## MgScHfFe(110) surface (P4mm, #99), 6.5 Å thick film
r²SCAN+rVV10 results
γ_surf: 1.64 J/m2